When NaCl-type plutonium monoarsenide is calculated with PBEsol, the Debye temperature Θ_D from the average sound velocity is 243.9 K.